Computed values

ScCu4In (F-43m) by r²SCAN => total magnetic moment per atom 0.00 Bohr magnetons per atom
LaZrBi (I4/mmm) by r²SCAN+rVV10 => total magnetic moment per atom 0.00 Bohr magnetons per atom
TiNi12Si3 (Im-3m) by r²SCAN => total magnetic moment per atom 0.00 Bohr magnetons per atom
LaAuBi (P6_3/mmc) by GGA-PBE => total magnetic moment per atom 0.00 Bohr magnetons per atom
ScReB4 (Cmmm) by r²SCAN => total magnetic moment per atom 0.00 Bohr magnetons per atom
AlPO4 (C2/c) by r²SCAN => total magnetic moment per atom 0.00 Bohr magnetons per atom
ScHf10N12 (P3m1) by r²SCAN => total magnetic moment per atom 0.00 Bohr magnetons per atom
LaYNi3 (Aem2) by r²SCAN => total magnetic moment per atom 0.00 Bohr magnetons per atom
Ba2Pt2Ag (Cmce) by r²SCAN => total magnetic moment per atom 0.00 Bohr magnetons per atom
ScPdAl2 (Cmcm) by r²SCAN => total magnetic moment per atom 0.00 Bohr magnetons per atom
YPd5Al2 (I4/mmm) by r²SCAN => total magnetic moment per atom 0.00 Bohr magnetons per atom
FeB-type MnB by r²SCAN => total magnetic moment per atom 1.04 Bohr magnetons per atom [experiment: saturation moment per atom = 0.96 μB (0 K)]